Computed values

Crystal & System & Functional & Minimum adsorbate–surface C–Ru distance [Å] & d_max(C-C) within the adsorbate [Å] \\
\hline
CH3C(C)CHC(C)CH3 adsorbed on Ru(0001) precovered with 3.9 O per nm² & 1.02 nm² cell & rev-vdW-DF2 & 1.98 & 1.51 \\